Calculated properties

compound & case & functional & remark & ⁷¹Ga quadrupole coupling constant (C_Q) [MHz] & asymmetry ηQ of the quadrupole coupling tensor \\
\hline
amorphous InGaZnO4 of low density (5.24 g/cm³) & Ga atom (bonded to 4 O; 2.41 Å from the defect) at interstitial H (charge -1; as a hydroxyl; nearest metals Ga at 2.4 Å, Zn at 2.5 Å, Ga at 2.6 Å, Zn at 2.6 Å and Zn at 3.0 Å) & DFT (r2SCAN) & such values missed their lab check; a learned potential made the glass; metals trap two of the electrons, and in HSE06 such forms are almost never as stable as charge +1; includes a lasting rearrangement of the glass & 36.2 & 0.09 \\